Relaxed structures from a DFT study of B on Be's site in BeO (P63mc)

They can include metastable forms and reference structures, such as a clean host or a free molecule. Learned potentials proposed many of the starting structures, and made any amorphous part.

A periodic cell (BBe111O112, net moment 1 μB), relaxed in HSE06:
224
Lattice="-1.3454 -11.6513 4.3706 -9.4176 -6.9908 -4.3706 9.4176 2.3303 -8.7411" pbc="T T T"
O -0.001 -7.767 -11.457
O -1.345 -5.438 -11.459
O 1.344 -5.438 -11.458
O 2.69 -3.107 -11.459
Be -0.001 -6.214 -10.925
Be 1.347 -3.886 -10.924
O -1.339 -13.205 -9.279
O 0.003 -10.877 -9.278
O -1.35 -8.548 -9.282
O 1.344 -8.546 -9.274
O -2.69 -6.215 -9.275
O 0 -6.217 -9.274
O 2.692 -6.216 -9.272
O 1.347 -3.889 -9.271
O 4.037 -3.881 -9.278
O 5.377 -1.546 -9.276
Be -1.346 -14.758 -8.741
Be 0.002 -12.429 -8.74
Be -1.347 -10.102 -8.741
Be 1.344 -10.099 -8.741
Be -2.694 -7.769 -8.74
Be -0.011 -7.776 -8.747
Be 2.689 -7.769 -8.74
Be -4.034 -5.443 -8.734
Be -1.345 -5.443 -8.739
Be 1.345 -5.442 -8.739
Be 4.044 -5.435 -8.749
Be 0.003 -3.114 -8.735
Be 2.691 -3.109 -8.739
Be 5.38 -3.104 -8.744
Be 6.722 -0.771 -8.741
O -1.342 -14.762 -7.089
O -2.688 -12.436 -7.092
O 0.001 -12.432 -7.09
O 2.689 -12.424 -7.085
O -4.036 -10.098 -7.091
O -1.35 -10.117 -7.106
O 1.339 -10.092 -7.084
O 4.032 -10.094 -7.083
O -5.389 -7.765 -7.093
O -2.709 -7.765 -7.105
O -0.017 -7.779 -7.103
O 2.678 -7.768 -7.084
O 5.376 -7.766 -7.089
O 1.34 -5.451 -7.083
O -4.038 -5.439 -7.086
O -1.342 -5.449 -7.082
O 4.048 -5.432 -7.104
O 6.735 -5.438 -7.103
O 0.003 -3.117 -7.081
O 2.69 -3.113 -7.086
O 5.384 -3.105 -7.095
O 8.075 -3.108 -7.094
O 4.033 -0.775 -7.091
O 6.726 -0.776 -7.092
Be -2.684 -15.537 -6.552
Be -4.028 -13.208 -6.551
Be -1.345 -13.209 -6.554
Be 1.343 -13.205 -6.553
Be -5.377 -10.871 -6.552
Be -2.692 -10.881 -6.552
Be -0.013 -10.877 -6.556
Be 2.684 -10.869 -6.552
Be -4.042 -8.545 -6.553
Be 1.311 -8.537 -6.585
Be -0.009 -6.251 -6.585
Be -5.384 -6.216 -6.554
Be -2.697 -6.227 -6.554
Be 2.709 -6.206 -6.57
Be 5.39 -6.212 -6.562
Be 4.042 -3.881 -6.558
Be 6.729 -3.885 -6.561
Be 2.688 -1.557 -6.555
Be 5.381 -1.553 -6.558
Be 8.07 -1.555 -6.556
Be 6.729 0.774 -6.554
Be -1.377 -8.565 -6.518
Be 4.027 -8.539 -6.545
Be -1.341 -3.896 -6.549
Be 1.346 -3.897 -6.544
O -1.478 -8.623 -4.953
O -5.373 -15.542 -4.889
O -2.687 -15.541 -4.898
O -6.722 -13.204 -4.888
O -4.039 -13.218 -4.898
O -1.347 -13.216 -4.902
O 1.343 -13.206 -4.902
O -5.391 -10.88 -4.901
O -2.715 -10.911 -4.906
O -0.011 -10.884 -4.906
O 2.67 -10.854 -4.899
O 5.371 -10.868 -4.903
O -6.74 -8.543 -4.902
O -4.078 -8.55 -4.907
O 1.277 -8.515 -4.896
O 4.018 -8.529 -4.893
O 6.724 -8.543 -4.906
O -0.007 -6.29 -4.895
O -5.389 -6.213 -4.904
O -2.702 -6.221 -4.905
O 2.762 -6.174 -4.935
O 5.401 -6.211 -4.909
O -1.336 -3.913 -4.896
O 1.35 -3.909 -4.891
O 4.048 -3.872 -4.906
O 6.729 -3.886 -4.912
O 2.687 -1.557 -4.905
O 5.379 -1.551 -4.91
Be -6.716 -14.758 -4.36
Be -4.03 -14.765 -4.36
Be -5.376 -12.429 -4.361
Be -2.695 -12.439 -4.368
Be -0.009 -12.432 -4.371
Be 2.683 -12.422 -4.371
Be -6.727 -10.094 -4.364
Be -4.041 -10.102 -4.378
Be -1.374 -10.08 -4.399
Be 1.305 -10.111 -4.359
Be 4.024 -10.084 -4.365
Be 6.721 -10.095 -4.37
Be -8.078 -7.766 -4.369
Be -5.392 -7.77 -4.37
Be -2.687 -7.803 -4.399
Be 5.381 -7.764 -4.369
Be -1.375 -5.467 -4.358
Be -4.041 -5.445 -4.371
Be 4.075 -5.417 -4.374
Be 6.738 -5.437 -4.371
Be -2.688 -3.116 -4.367
Be 0.008 -3.124 -4.363
Be 2.694 -3.111 -4.368
Be 5.389 -3.101 -4.37
Be 1.343 -0.782 -4.37
Be 4.034 -0.78 -4.37
Be 2.687 -7.693 -4.325
Be 1.41 -5.479 -4.325
B 0.558 -7.447 -4.165
O 0.053 -7.738 -2.8
O -8.075 -17.087 -2.72
O -6.725 -14.76 -2.714
O -4.03 -14.766 -2.708
O -8.07 -12.428 -2.716
O -5.378 -12.431 -2.711
O -2.689 -12.436 -2.713
O -0.001 -12.43 -2.717
O -6.726 -10.098 -2.714
O -4.036 -10.101 -2.72
O -1.345 -10.101 -2.726
O 1.344 -10.089 -2.716
O 4.038 -10.1 -2.714
O -5.385 -7.767 -2.716
O -2.691 -7.767 -2.727
O 2.733 -7.771 -2.676
O 5.393 -7.77 -2.716
O -4.035 -5.437 -2.719
O -1.336 -5.442 -2.716
O 1.365 -5.402 -2.676
O 4.047 -5.435 -2.716
O -2.69 -3.108 -2.717
O 0 -3.104 -2.712
O 2.695 -3.099 -2.716
O 1.341 -0.774 -2.719
Be -8.071 -15.536 -2.183
Be -5.379 -15.54 -2.179
Be -9.416 -13.205 -2.184
Be -6.724 -13.205 -2.179
Be -4.032 -13.21 -2.178
Be -1.345 -13.212 -2.181
Be -8.072 -10.873 -2.183
Be -5.379 -10.875 -2.182
Be -2.691 -10.878 -2.191
Be -0.008 -10.877 -2.187
Be 2.694 -10.878 -2.183
Be -1.362 -8.555 -2.246
Be 1.399 -8.557 -2.157
Be 4.064 -8.552 -2.167
Be -6.727 -8.544 -2.183
Be -4.036 -8.546 -2.194
Be -5.382 -6.214 -2.186
Be -2.694 -6.22 -2.189
Be 0.017 -6.163 -2.157
Be 2.71 -6.205 -2.158
Be -4.038 -3.882 -2.185
Be -1.346 -3.878 -2.182
Be 1.354 -3.857 -2.167
Be -0.004 -1.549 -2.183
Be 2.689 -1.548 -2.183
O -1.328 -8.536 -0.573
O -9.422 -17.864 -0.536
O -8.071 -15.535 -0.533
O -5.381 -15.538 -0.529
O -6.726 -13.205 -0.529
O -4.034 -13.212 -0.528
O -1.345 -13.217 -0.53
O -5.381 -10.876 -0.53
O -2.689 -10.876 -0.536
O 0 -10.877 -0.537
O 2.689 -10.875 -0.534
O -4.03 -8.546 -0.541
O 1.348 -8.543 -0.534
O -2.69 -6.211 -0.539
O 0.004 -6.214 -0.535
O -1.348 -3.882 -0.533
O 1.343 -3.876 -0.52
O -0.007 -1.551 -0.532
Be -8.075 -17.089 0.001
Be -6.726 -14.759 0.004
Be -5.38 -12.429 0.005
Be -2.689 -12.432 0.001
Be -4.035 -10.098 -0.001
Be -1.343 -10.094 -0.014
Be 1.344 -10.104 0.003
Be -2.683 -7.767 -0.016
Be 0.001 -7.768 0
Be -1.35 -5.434 0.002
Be 1.352 -5.43 0.01
Be -0.003 -3.102 0.006
O -1.347 -10.093 1.642
O 0.002 -7.768 1.645
O -2.694 -12.426 1.652
Be -4.04 -13.201 2.188
Be -2.694 -10.872 2.183
Be -0.004 -10.873 2.183
Be -1.343 -8.544 2.182

A periodic cell (BBe111O112, charge -1), relaxed in HSE06:
224
Lattice="-1.3454 -11.6513 4.3706 -9.4176 -6.9908 -4.3706 9.4176 2.3303 -8.7411" pbc="T T T"
O -0.004 -7.762 -11.457
O -1.347 -5.435 -11.461
O 1.342 -5.435 -11.459
O 2.688 -3.106 -11.46
Be -0.004 -6.21 -10.924
Be 1.345 -3.884 -10.922
O -1.333 -13.203 -9.28
O 0.002 -10.875 -9.282
O -1.353 -8.546 -9.287
O 1.343 -8.544 -9.277
O -2.692 -6.212 -9.279
O -0.003 -6.214 -9.277
O 2.692 -6.212 -9.272
O 1.347 -3.889 -9.272
O 4.037 -3.877 -9.282
O 5.375 -1.545 -9.277
Be 4.047 -5.431 -8.753
Be -1.351 -14.756 -8.742
Be 0.003 -12.426 -8.74
Be -1.346 -10.098 -8.742
Be 1.342 -10.096 -8.74
Be -2.695 -7.763 -8.741
Be -0.013 -7.772 -8.744
Be 2.686 -7.766 -8.728
Be -4.036 -5.441 -8.735
Be -1.348 -5.44 -8.739
Be 1.342 -5.441 -8.728
Be 0.002 -3.117 -8.729
Be 2.689 -3.109 -8.733
Be 5.381 -3.1 -8.747
Be 6.72 -0.766 -8.744
O -1.342 -14.76 -7.09
O -2.685 -12.434 -7.091
O 0 -12.435 -7.092
O 2.687 -12.425 -7.087
O -4.034 -10.092 -7.09
O -1.351 -10.119 -7.11
O 1.335 -10.102 -7.096
O 4.027 -10.094 -7.085
O -5.392 -7.76 -7.094
O -2.715 -7.76 -7.109
O -0.028 -7.782 -7.119
O 2.672 -7.765 -7.084
O 5.376 -7.759 -7.091
O 1.337 -5.453 -7.083
O -4.046 -5.436 -7.086
O -1.356 -5.442 -7.093
O 4.063 -5.42 -7.123
O 6.74 -5.432 -7.107
O -0.001 -3.116 -7.082
O 2.692 -3.112 -7.087
O 5.388 -3.097 -7.099
O 8.074 -3.103 -7.095
O 4.031 -0.772 -7.092
O 6.725 -0.773 -7.095
Be -2.687 -15.533 -6.554
Be -4.029 -13.207 -6.551
Be -1.346 -13.209 -6.552
Be 1.342 -13.204 -6.552
Be -5.379 -10.866 -6.553
Be -2.693 -10.879 -6.551
Be -0.014 -10.877 -6.555
Be -4.044 -8.54 -6.552
Be 1.297 -8.544 -6.568
Be -0.025 -6.254 -6.568
Be -5.388 -6.213 -6.555
Be -2.702 -6.223 -6.553
Be 2.722 -6.195 -6.573
Be 5.392 -6.207 -6.562
Be 4.044 -3.876 -6.558
Be 6.729 -3.88 -6.562
Be 2.686 -1.558 -6.552
Be 8.068 -1.55 -6.558
Be 5.379 -1.547 -6.56
Be 6.723 0.779 -6.559
Be 2.68 -10.864 -6.549
Be -1.379 -8.562 -6.516
Be 4.014 -8.53 -6.514
Be -1.342 -3.896 -6.545
Be 1.344 -3.907 -6.512
O -1.524 -8.646 -4.966
O 2.855 -6.117 -4.979
O -5.368 -15.543 -4.879
O -2.688 -15.539 -4.9
O -6.718 -13.198 -4.865
O -4.041 -13.219 -4.895
O -1.35 -13.222 -4.901
O 1.341 -13.208 -4.902
O -5.395 -10.877 -4.898
O -2.726 -10.921 -4.906
O -0.026 -10.905 -4.909
O 2.665 -10.859 -4.902
O 5.371 -10.869 -4.904
O 1.204 -8.585 -4.938
O -6.746 -8.537 -4.902
O -4.096 -8.548 -4.907
O 4.035 -8.536 -4.897
O 6.727 -8.539 -4.907
O -0.108 -6.313 -4.938
O -5.399 -6.209 -4.904
O -2.73 -6.219 -4.908
O 5.426 -6.202 -4.911
O -1.346 -3.908 -4.897
O 1.349 -3.885 -4.894
O 6.733 -3.879 -4.914
O 4.065 -3.848 -4.908
O 2.688 -1.549 -4.905
O 5.381 -1.541 -4.913
Be -6.716 -14.759 -4.36
Be -4.031 -14.765 -4.357
Be -5.374 -12.424 -4.354
Be -2.698 -12.442 -4.366
Be -0.013 -12.436 -4.369
Be 2.68 -12.415 -4.372
Be -6.73 -10.089 -4.362
Be -4.044 -10.1 -4.379
Be -1.381 -10.084 -4.403
Be 1.29 -10.099 -4.371
Be 4.013 -10.056 -4.372
Be 6.714 -10.089 -4.373
Be -8.083 -7.763 -4.37
Be -5.4 -7.766 -4.37
Be -2.697 -7.802 -4.404
Be 5.356 -7.766 -4.377
Be -1.375 -5.48 -4.37
Be -4.048 -5.442 -4.372
Be 4.106 -5.395 -4.38
Be 6.745 -5.434 -4.371
Be -2.685 -3.115 -4.368
Be 0.023 -3.141 -4.369
Be 2.676 -3.124 -4.375
Be 5.391 -3.089 -4.371
Be 1.34 -0.782 -4.374
Be 4.03 -0.776 -4.373
Be 2.488 -7.534 -4.246
B 0.652 -7.389 -4.169
Be 1.444 -5.725 -4.246
O 0.045 -7.739 -2.786
O -8.079 -17.085 -2.72
O -6.726 -14.757 -2.71
O -4.034 -14.761 -2.706
O -8.072 -12.423 -2.712
O -5.377 -12.425 -2.705
O -2.691 -12.435 -2.712
O -0.003 -12.432 -2.716
O -6.726 -10.093 -2.711
O -4.037 -10.098 -2.721
O -1.348 -10.102 -2.728
O 1.341 -10.086 -2.716
O 4.037 -10.098 -2.713
O -5.388 -7.763 -2.716
O -2.695 -7.764 -2.731
O 5.397 -7.766 -2.713
O -4.038 -5.433 -2.719
O -1.337 -5.44 -2.716
O 4.054 -5.426 -2.71
O -2.692 -3.105 -2.717
O -0.003 -3.098 -2.709
O 2.698 -3.091 -2.712
O 1.338 -0.771 -2.72
O 2.751 -7.766 -2.622
O 1.375 -5.381 -2.622
Be -1.343 -8.542 -2.266
Be -8.073 -15.533 -2.184
Be -5.381 -15.537 -2.178
Be -9.417 -13.201 -2.186
Be -6.725 -13.201 -2.179
Be -4.033 -13.207 -2.174
Be -1.346 -13.215 -2.177
Be -8.073 -10.869 -2.181
Be -5.379 -10.87 -2.178
Be -2.689 -10.874 -2.191
Be -0.007 -10.872 -2.192
Be 2.689 -10.869 -2.189
Be -6.729 -8.541 -2.179
Be -4.032 -8.543 -2.196
Be 1.389 -8.539 -2.162
Be 4.066 -8.549 -2.168
Be -5.383 -6.21 -2.187
Be -2.689 -6.217 -2.195
Be 0.026 -6.175 -2.162
Be -4.039 -3.879 -2.186
Be -1.343 -3.88 -2.188
Be 1.354 -3.851 -2.168
Be -0.009 -1.548 -2.186
Be 2.687 -1.546 -2.186
Be 2.713 -6.199 -2.132
O -1.33 -8.534 -0.573
O -9.425 -17.861 -0.536
O -8.072 -15.532 -0.534
O -5.386 -15.533 -0.529
O -6.727 -13.202 -0.53
O -4.037 -13.208 -0.526
O -1.35 -13.21 -0.529
O -5.383 -10.872 -0.529
O -2.692 -10.872 -0.536
O -0.003 -10.874 -0.537
O 2.687 -10.87 -0.535
O -4.028 -8.543 -0.546
O 1.346 -8.541 -0.525
O -2.69 -6.208 -0.541
O 0.001 -6.211 -0.526
O -1.349 -3.879 -0.533
O 1.341 -3.864 -0.509
O -0.011 -1.546 -0.532
Be -8.08 -17.085 0
Be -6.727 -14.755 0.004
Be -5.382 -12.424 0.011
Be -2.689 -12.43 0.002
Be -4.038 -10.095 0.003
Be -1.345 -10.089 -0.018
Be 1.341 -10.1 0
Be -2.681 -7.766 -0.021
Be -0.001 -7.766 -0.002
Be -1.349 -5.431 -0.001
Be 1.349 -5.424 0.01
Be -0.006 -3.097 0.006
O -1.349 -10.09 1.641
O 0.002 -7.765 1.647
O -2.698 -12.421 1.653
Be -4.046 -13.196 2.19
Be -2.7 -10.866 2.185
Be -0.008 -10.871 2.181
Be -1.343 -8.541 2.181

A periodic cell (BBe111O112, charge -2, net moment 1 μB), relaxed in HSE06:
224
Lattice="-1.3454 -11.6513 4.3706 -9.4176 -6.9908 -4.3706 9.4176 2.3303 -8.7411" pbc="T T T"
O 0.009 -7.77 -11.466
O -1.342 -5.436 -11.467
O 1.348 -5.437 -11.475
O 2.674 -3.102 -11.459
Be 0.003 -6.218 -10.946
Be 1.339 -3.873 -10.944
O 0.002 -10.856 -9.257
O -1.353 -8.538 -9.295
O 1.369 -8.544 -9.307
O -2.688 -6.208 -9.285
O 0.01 -6.207 -9.307
O 2.711 -6.219 -9.323
O 1.347 -3.859 -9.31
O 4.026 -3.885 -9.272
O 5.387 -1.567 -9.263
O -1.348 -13.211 -9.242
Be 0.002 -12.415 -8.757
Be 0.016 -7.791 -8.8
Be 2.703 -7.769 -8.759
Be -1.345 -5.435 -8.761
Be 1.383 -5.417 -8.82
Be -1.349 -14.754 -8.74
Be -1.333 -10.088 -8.741
Be 1.348 -10.095 -8.746
Be -2.685 -7.76 -8.746
Be 4.041 -5.441 -8.748
Be 2.692 -3.097 -8.748
Be 5.381 -3.114 -8.722
Be 4.048 -0.784 -8.737
Be 6.729 -0.777 -8.73
Be 8.078 1.547 -8.747
O 0.022 -7.813 -7.212
O 1.434 -5.388 -7.233
O -1.35 -14.752 -7.089
O -2.688 -12.413 -7.072
O -0.002 -12.418 -7.083
O 2.687 -12.425 -7.082
O -4.034 -10.092 -7.085
O -1.341 -10.076 -7.082
O 1.36 -10.112 -7.112
O 4.042 -10.093 -7.092
O -5.383 -7.776 -7.086
O -2.692 -7.754 -7.101
O 2.722 -7.755 -7.129
O 5.398 -7.769 -7.093
O -1.335 -5.452 -7.123
O -4.051 -5.429 -7.104
O 4.068 -5.43 -7.104
O 6.728 -5.435 -7.057
O 0.003 -3.115 -7.097
O 2.704 -3.092 -7.1
O 5.381 -3.102 -7.075
O 8.05 -3.096 -7.052
O 4.042 -0.782 -7.083
O 6.721 -0.768 -7.084
Be 0.102 -6.235 -6.791
Be -2.689 -15.53 -6.559
Be -1.341 -13.191 -6.556
Be 1.34 -13.193 -6.557
Be -5.384 -10.883 -6.56
Be 0.015 -10.854 -6.56
Be -4.027 -8.538 -6.551
Be -1.307 -8.498 -6.586
Be 4.045 -8.539 -6.554
Be -5.395 -6.214 -6.553
Be -2.706 -6.202 -6.553
Be 2.724 -6.216 -6.584
Be 1.364 -3.889 -6.592
Be 4.046 -3.884 -6.556
Be 2.695 -1.55 -6.556
Be 8.069 -1.56 -6.562
Be 6.726 0.781 -6.56
Be -4.036 -13.198 -6.549
Be -2.676 -10.851 -6.547
Be 2.692 -10.87 -6.547
Be 1.376 -8.545 -6.525
Be 5.401 -6.214 -6.546
Be -1.333 -3.926 -6.539
Be 6.735 -3.883 -6.538
Be 5.384 -1.553 -6.549
O 0.46 -6.364 -5.337
O 1.542 -8.663 -4.976
O -5.357 -15.529 -4.903
O -2.682 -15.529 -4.913
O -6.729 -13.209 -4.917
O -4.023 -13.194 -4.899
O -1.34 -13.192 -4.902
O 1.346 -13.198 -4.904
O -5.37 -10.876 -4.91
O 0.013 -10.854 -4.907
O 2.731 -10.921 -4.902
O 5.392 -10.879 -4.902
O -2.659 -10.829 -4.9
O -6.728 -8.555 -4.914
O 4.103 -8.554 -4.91
O 6.741 -8.553 -4.901
O -4.033 -8.539 -4.903
O -1.292 -8.39 -4.944
O -5.444 -6.216 -4.904
O -2.901 -6.178 -4.922
O 2.825 -6.22 -4.937
O 5.422 -6.214 -4.895
O -1.359 -3.947 -4.889
O 1.367 -3.898 -4.945
O 4.054 -3.88 -4.905
O 6.732 -3.88 -4.884
O 2.694 -1.559 -4.904
O 5.387 -1.553 -4.9
B -0.491 -6.983 -4.517
Be 1.451 -5.491 -4.477
Be -5.383 -17.082 -4.375
Be -6.719 -14.759 -4.35
Be -4.025 -14.756 -4.365
Be -1.343 -14.751 -4.377
Be -5.389 -12.434 -4.381
Be -2.676 -12.401 -4.372
Be 0.005 -12.403 -4.372
Be -6.73 -10.115 -4.392
Be -4.022 -10.084 -4.373
Be 1.388 -10.072 -4.387
Be 4.046 -10.098 -4.377
Be -1.279 -10.004 -4.374
Be -8.073 -7.774 -4.382
Be -5.386 -7.768 -4.379
Be 2.698 -7.801 -4.404
Be 5.401 -7.769 -4.37
Be -2.685 -7.698 -4.363
Be -4.143 -5.412 -4.354
Be 4.084 -5.443 -4.368
Be 6.746 -5.434 -4.357
Be -0.005 -3.17 -4.376
Be -2.692 -3.125 -4.361
Be 2.692 -3.122 -4.379
Be 5.391 -3.104 -4.364
Be 1.343 -0.788 -4.374
Be 4.041 -0.782 -4.367
Be -1.579 -5.516 -4.236
Be -0.144 -6.387 -2.789
O 1.32 -5.477 -2.823
O -8.077 -17.106 -2.703
O -6.715 -14.752 -2.703
O -4.024 -14.77 -2.712
O -8.044 -12.422 -2.694
O -5.369 -12.434 -2.725
O -2.683 -12.43 -2.722
O 0.001 -12.426 -2.717
O -6.715 -10.102 -2.742
O -4.03 -10.098 -2.721
O -1.344 -10.09 -2.728
O 1.36 -10.118 -2.715
O 4.042 -10.095 -2.718
O -5.385 -7.765 -2.731
O -2.707 -7.761 -2.703
O 2.699 -7.779 -2.727
O 5.392 -7.761 -2.715
O -4.09 -5.43 -2.699
O 4.039 -5.44 -2.716
O -2.71 -3.09 -2.71
O -0.011 -3.129 -2.724
O 2.682 -3.129 -2.729
O 1.344 -0.792 -2.722
O -1.488 -5.368 -2.614
Be -8.099 -15.521 -2.186
Be -5.388 -15.532 -2.179
Be -9.415 -13.238 -2.22
Be -6.725 -13.205 -2.179
Be -4.029 -13.215 -2.187
Be -1.341 -13.215 -2.185
Be -8.057 -10.888 -2.199
Be -5.373 -10.882 -2.197
Be -2.682 -10.877 -2.189
Be 0.009 -10.862 -2.185
Be 2.695 -10.879 -2.183
Be -6.718 -8.553 -2.214
Be 1.383 -8.58 -2.157
Be -4.039 -8.542 -2.183
Be 4.037 -8.535 -2.188
O -0.004 -7.843 -2.188
Be -5.405 -6.212 -2.179
Be 2.647 -6.233 -2.211
Be 1.314 -3.952 -2.212
Be -4.047 -3.881 -2.173
Be 0.002 -1.576 -2.193
Be 2.686 -1.574 -2.193
Be -1.389 -8.574 -2.122
Be -2.737 -6.209 -2.121
Be -1.37 -3.877 -2.138
O 1.349 -3.897 -0.552
O -9.431 -17.871 -0.529
O -8.065 -15.537 -0.505
O -5.404 -15.52 -0.524
O -6.718 -13.203 -0.53
O -4.03 -13.221 -0.536
O -1.346 -13.235 -0.536
O -5.369 -10.885 -0.548
O -2.691 -10.9 -0.535
O -0.002 -10.882 -0.528
O 2.701 -10.892 -0.53
O -4.049 -8.554 -0.532
O -1.433 -8.598 -0.472
O 1.435 -8.597 -0.483
Be 0.005 -7.728 -0.52
O -2.717 -6.231 -0.489
O -1.353 -3.864 -0.499
O 0.005 -1.562 -0.54
O -0.009 -6.174 -0.359
Be -8.101 -17.081 0.002
Be -6.737 -14.747 0.009
Be -5.377 -12.433 0
Be -2.687 -12.448 -0.001
Be -4.03 -10.106 -0.003
Be -1.351 -10.107 0.032
Be 1.353 -10.103 0.026
Be -2.7 -7.779 0.045
Be -1.326 -5.456 0.024
Be 1.315 -5.464 0.012
Be 0.006 -3.125 -0.006
O -2.687 -12.439 1.651
O -1.344 -10.118 1.673
O 0.003 -7.785 1.782
Be -4.041 -13.203 2.188
Be -2.683 -10.881 2.19
Be -0.002 -10.881 2.19
Be -1.311 -8.532 2.191
